Computed values

Ru(0001) slab with an ordered (2×2) overlayer of O adatoms in threefold hcp positions (¼ monolayer), surface Ru atom (bonded to H, O and 9 Ru; 1.1 Å below the adsorbate-free surface's top heavy atom) beside the adsorbed product of the step Pt(MeCp)Me3 → C9H15Pt* + H* (Pt(MeCp)Me3 dissociates at a C-H bond of the ring's methyl), surface coverage 0.99 nm⁻² / PBEsol ΔSCF on r2SCAN+rVV10 geometries (remark: its lab check passed, but had no case like this; the product may have lower forms) / ruthenium 3d5/2 electron binding energy below the Fermi level after calibration against a single experimental peak: 279.98 eV / ΔBE(Ru 3d5/2) vs. the substrate peak: -0.01 eV
Mo(CH3) adsorbed on Mo(110) / rev-vdW-DF2 / shortest Mo_ads–Mo_surf distance: 2.42 angstrom / minimum adsorbate–surface C–Mo distance: 2.43 angstrom / intra-adsorbate Mo–C bond length: 2.19 angstrom / d$_{max}$(C-H) within the adsorbate: 1.13 angstrom
amorphous 2:1:2 indium-gallium-zinc oxide, O atom (bonded to 1 In, 1 Ga and 1 Zn; 2.98 Å from the defect) at an O vacancy holding one H (charge +1; as H on metal; the missing O was bonded to 1 In, 1 Ga and 2 Zn; nearest metals Zn at 2.0 Å, Zn at 2.0 Å, Ga at 2.2 Å, In at 2.9 Å and Zn at 3.1 Å) / HSE06 on r2SCAN geometries (remark: such values missed their lab check; a learned potential made the glass; includes a lasting rearrangement of the glass) / oxygen-17 quadrupolar coupling C_Q: 5.24 MHz
amorphous 2:1:1 indium-gallium-zinc oxide, O atom (bonded to 1 In, 1 Ga and 2 Zn at 1.88 to 2.48 Å), sample 1, generated by quenching, no defect introduced / LAK on r2SCAN geometries (remark: such values missed their lab check; a learned potential made the glass) / oxygen-17 quadrupolar coupling C_Q: 4.20 MHz
ZrO$_2$ in the polar orthorhombic Pca2_1 structure with Ce replacing 6.25% of the cations, the dopants filling adjacent (001) cation planes of the polar phase in turn, unclamped Zr$_{30}$Ce$_2$O$_{64}$ supercell, homogeneous polarization inversion that interconverts the polar and nonpolar layers / LDA (remark: the same calculation in r2SCAN+rVV10 missed its lab check; real films switch at far lower fields) / forward-switching intrinsic E$_c$, from the steepest gradient of the energy–polarization path: 7.4 MV/cm / intrinsic coercive field from max. dE/dP along the path, backward switching: 7.9 MV/cm
diamond cubic silicon, interstitial Ge (Ge$_{i}$) diffusion, path: the lowest for long-range travel, charge 0 / r²SCAN (remark: a rival form or path lies close; this method missed its lab check) / minimum eigenvalue of ΔP$_{ij}$ = P$_{ij}$(saddle) − ⟨P$_{ij}$(ground state)⟩, averaged over orientations, P being the elastic dipole tensor (positive for expansion): -3.6 eV / middle eigenvalue of ΔP = P$_{saddle}$ − ⟨P$_{ground}$ state⟩, with ⟨ ⟩ the average over orientations (positive for lattice expansion): -0.5 eV / ΔP$_{max}$, largest principal elastic dipole of the transition state after subtracting the orientation-averaged ground-state dipole (positive for dilatation of the crystal): 7.7 eV
reaction of [Al(H$_2$O)$_6$]³⁺ with CHO$_2$⁻ in water to give [Al(CHO$_2$)(H$_2$O)$_5$]²⁺ and H$_2$O, ligand, in any protonation state: formate / r2SCAN-D4/SMD//B3LYP-D4 with 12 explicit outer waters (remark: the same calculation in ωB97M-V/SMD missed its lab check; the method's mean absolute error on like measurements is 1.9 log units) / log10 of the association constant at 25 °C: 1.5
the gas-phase reaction BH → B + H / PBE0-D3(BJ) (remark: not checked against measurements) / bond dissociation enthalpy at 298 K: 330.2 kJ/mol / reaction entropy ΔS$_r$ (298 K, 1 bar): 96 J/(mol K)
amorphous 1:3:6 indium-gallium-zinc oxide, Ga atom (bonded to 4 O; 3.64 Å from the defect) at an O vacancy holding one H (charge -1; as H on metal; the missing O was bonded to 1 Ga and 3 Zn; nearest metals Ga at 1.7 Å, Zn at 2.0 Å, Zn at 2.7 Å, Zn at 3.1 Å and Zn at 3.2 Å) / r²SCAN (remark: not checked against measurements; a learned potential made the glass; it may ionize in a larger cell; metals trap two of the electrons, and in HSE06 such forms are almost never as stable as charge +1; without the cell's charged background, about 0.2 eV higher per unit of positive charge; with the core hole its sign may differ) / Ga 1s binding energy shift in the initial-state approximation, relative to the Ga mean in the pristine film: 0.27 eV / Ga 1s BE shift (initial state only, same atom, defective minus pristine): 0.10 eV
Al(CH$_3$)$_2$Cl + HI → Al(CH$_3$)ClI + CH$_4$ (gas-phase protonolysis) / transition-state theory with Eckart tunneling on ωB97M-V//ωB97X-D3(BJ) (remark: this method missed its lab check on rates) / log10(k$_∞$/cm³ molecule⁻¹ s⁻¹) at 100 °C: -16.5 / log10(k$_∞$/cm³ molecule⁻¹ s⁻¹) at 200 °C: -15.8 / log10(k$_∞$/cm³ molecule⁻¹ s⁻¹) at 300 °C: -15.3 / log10(k$_∞$/cm³ molecule⁻¹ s⁻¹) at 400 °C: -14.9
hexagonal La2O3 [P-3m1], Si on La's site next to a vacancy of O, in its lowest form at each charge / HSE06 (remark: not checked against measurements) / linear strain dependence of the formation energy under in-plane biaxial tension on (001), defect charge +3, Fermi level pinned at the valence band edge: 243 meV/% / rate of change of the formation energy with uniaxial-stress tensile strain along [100], q = +3, Fermi energy at the valence band edge, lowest value over orientations: -33 meV/% / formation energy change per unit tensile strain under [100] uniaxial stress, highest value over orientations, q = +3, E$_F$ at the valence band maximum: 82 meV/%
gaseous Co(SiCl3)(CO)4, name: tetracarbonyl(trichlorosilyl)cobalt / ωB97X-D3(BJ) / widest C–Co–Si angle: 180 °
reaction NH$_3$* + O* → NH$_2$* + OH* on Ir(111) precovered with 7.8 O per nm², lateral cell area: 1.03 nm² / rev-vdW-DF2 (remark: not checked against measurements) / ΔE of reaction with adsorbates at infinite separation: 0.75 eV
the midpoint of the slip by 1/3[1-100] on (0001) in a random hcp Ru0.917Ta0.083 alloy, without segregation / RPBE on r2SCAN geometries (remark: not checked against measurements) / γ$_{GSF}$: 753 mJ/m²
the gas-phase dissociative electron attachment e⁻ + MoMeF3 → MoMeF2⁻ + F / r2SCAN-D4//ωB97X-D3(BJ) (remark: not checked against measurements) / thermochemical threshold E$_{th}$(0 K): 4.24 eV
heavily lutetium-doped β-Ga$_2$O$_3$ (C2/m) with dopants occupying 8.33% of the gallium sites (3.2×10²¹ atoms/cm³), uncharged dopants in a regular array, each next to 6 oxygen atoms, r2SCAN lattice as before doping, SOC ignored / LAK on r2SCAN geometries (remark: the same calculation in HSE06 missed its lab check) / computed energy gap change due to doping, between the band edges of host character: 0.305 eV
hafnium silicate [I4$_1$/amd], La dopant on a Hf site (LaHf), atoms exchanged with reservoirs of the pure elements / HSE06 (remark: a hybrid suits this metal reservoir poorly; not checked against measurements) / defect formation energy with E$_F$ halfway between the VBM and CBM: 1.72 eV / equilibrium charge state for a mid-gap Fermi level: -1 e / energy of formation for net charge 0 with the electron chemical potential at the VBM: 4.90 eV / energy of formation for net charge -1 with the electron chemical potential at the VBM: 5.33 eV
an isolated pair of neutral Zn and Tl atoms, lowest electronic state found, spin-unrestricted / scalar-relativistic MP2 (remark: unlike r2SCAN's) / excess of α over β electrons at an interatomic distance of 1 Å: 3
monoclinic hafnium oxide, complex of a Mg dopant on a Hf site and a N dopant on an O site (MgHf–NO), charge +2, spin 1/2, on the O site with 3 Hf at a mean 2.08 Å, about C1 symmetry, nucleus: Hf with 7 O at 2.07 to 2.26 Å, 3.31 Å from the atom with the most spin / r2SCAN on HSE06 geometries (remark: the isotropic part lacks core polarization) / ¹⁷⁷Hf isotropic hyperfine parameter a$_{iso}$: 22.4 MHz / ¹⁷⁷Hf anisotropic hyperfine parameter b (A∥ = a + 2b): 2.47 MHz
BaTiO$_3$ (perovskite, 8 f.u.) with Y-for-Ti substitution (×2) and O vacancy (×1), minimum-energy configuration among those sampled, fully optimized, P1 symmetry, a ≤ b ≤ c in pseudocubic notation, monodomain, clamped-cell response at 0 K / PBEsol (remark: the same calculation in r2SCAN+rVV10 missed its lab check) / average static dielectric constant: 28.1 / static k-value in the a direction: 27.5 / static dielectric constant along b: 27.5 / static permittivity parallel to the c axis: 29.2
atomic Cl adsorbed on bare NiSi(010), in the setting Pnma, whose b is the shortest axis, coverage 0.89 per nm² / r2SCAN+rVV10 (remark: the thin slab distorts; the surface is metastable, as it has a lower form) / surface distortion energy: 0.05 eV / E$_{int}$ between the deformed adsorbate and surface: -3.96 eV / E$_{ads}$,nl (nonlocal dispersion part of the adsorption energy): -0.13 eV / change in vibrational zero-point energy (ZPE) due to adsorption: 0.03 eV / harmonic wavenumber of the highest-frequency adsorbate mode: 504 cm^-1
Zn-Hf co-doped wurtzite Al$_{0.75}$Sc$_{0.25}$N with 4.17% Zn and 4.17% Hf on the cation sites, no applied stress, one SQS realization with cell contents Al$_{32}$Sc$_{12}$Hf$_2$Zn$_2$N$_{48}$ / LDA (remark: the same calculation in HSE06 missed its lab check) / computed bandgap (counting any defect levels): 2.8 eV
electron-impact fragmentation of PO(OH)$_2$ gas into the cation P(OH)$_2$⁺ and the atomic anion O⁻ / PBE0-D3(BJ)//ωB97X-D3(BJ) (remark: not checked against measurements) / thermochemical threshold E$_{th}$(0 K): 11.23 eV
amorphous In-Ga-O with In:Ga = 1:5, O atom (bonded to 3 Ga; 2.85 Å from the defect) at an O vacancy (charge +2; the missing O was bonded to 3 Ga; nearest metals Ga at 2.0 Å, Ga at 2.1 Å, Ga at 2.5 Å, In at 3.0 Å and Ga at 3.3 Å) / r²SCAN (remark: such values missed their lab check; a learned potential made the glass) / oxygen-17 quadrupolar coupling C_Q: 5.71 MHz / asymmetry η$_Q$ of the quadrupole coupling tensor: 0.18